DFT results

1. germanium/Si₀.₀₆₂₅Ge₀.₈₇₅Sn₀.₀₆₂₅ interface on Si₀.₀₃Ge₀.₉₇(001): HSE06+SOC conduction band lineup (Si₀.₀₆₂₅Ge₀.₈₇₅Sn₀.₀₆₂₅ measured from Ge) -0.00778 eV, valence band lineup (Ge measured from Si₀.₀₆₂₅Ge₀.₈₇₅Sn₀.₀₆₂₅) -0.0641 eV, computed band gap of Ge 0.715 eV, computed band gap of Si₀.₀₆₂₅Ge₀.₈₇₅Sn₀.₀₆₂₅ 0.643 eV
2. In₀.₈₁₂₅Al₀.₁₂₅Ga₀.₀₆₂₅As/In₀.₆₂₅Al₀.₃₇₅As₀.₆₈₇₅Sb₀.₃₁₂₅ interface on In₀.₈₇₅Al₀.₁₂₅As(001): HSE06+SOC conduction band lineup (In₀.₆₂₅Al₀.₃₇₅As₀.₆₈₇₅Sb₀.₃₁₂₅ measured from In₀.₈₁₂₅Al₀.₁₂₅Ga₀.₀₆₂₅As) 0.436 eV, valence band lineup (In₀.₈₁₂₅Al₀.₁₂₅Ga₀.₀₆₂₅As measured from In₀.₆₂₅Al₀.₃₇₅As₀.₆₈₇₅Sb₀.₃₁₂₅) -0.204 eV, computed band gap of In₀.₈₁₂₅Al₀.₁₂₅Ga₀.₀₆₂₅As 0.559 eV, computed band gap of In₀.₆₂₅Al₀.₃₇₅As₀.₆₈₇₅Sb₀.₃₁₂₅ 0.791 eV
3. In₀.₁₈₇₅Al₀.₈₁₂₅As₀.₈₁₂₅Sb₀.₁₈₇₅/In₀.₁₈₇₅Al₀.₈₁₂₅As₀.₇₅Sb₀.₂₅ interface on InP(001): HSE06+SOC conduction band lineup (In₀.₁₈₇₅Al₀.₈₁₂₅As₀.₇₅Sb₀.₂₅ measured from In₀.₁₈₇₅Al₀.₈₁₂₅As₀.₈₁₂₅Sb₀.₁₈₇₅) 0.0424 eV, valence band lineup (In₀.₁₈₇₅Al₀.₈₁₂₅As₀.₈₁₂₅Sb₀.₁₈₇₅ measured from In₀.₁₈₇₅Al₀.₈₁₂₅As₀.₇₅Sb₀.₂₅) -0.101 eV, computed band gap of In₀.₁₈₇₅Al₀.₈₁₂₅As₀.₈₁₂₅Sb₀.₁₈₇₅ 1.69 eV, computed band gap of In₀.₁₈₇₅Al₀.₈₁₂₅As₀.₇₅Sb₀.₂₅ 1.63 eV
4. In₀.₈₁₂₅Ga₀.₁₈₇₅As₀.₆₈₇₅P₀.₃₁₂₅/Al₀.₉₃₇₅In₀.₀₆₂₅As interface on InP(001): HSE06+SOC conduction band lineup (Al0.9375In0.0625As measured from In0.8125Ga0.1875As0.6875P0.3125) 0.646 eV, valence band lineup (In0.8125Ga0.1875As0.6875P0.3125 measured from Al0.9375In0.0625As) 0.285 eV, computed band gap of In₀.₈₁₂₅Ga₀.₁₈₇₅As₀.₆₈₇₅P₀.₃₁₂₅ 0.728 eV, computed band gap of Al0.9375In0.0625As 1.66 eV